Calculated properties

Crystal, Case, experiment, Theory, Surface energy σ [J/m^2]
(110) bcc V surface, t_film = 12.6 Å, "V (bcc, Im-3m): mean surface energy = 2.5 J/m²", EAM (force field), 2.12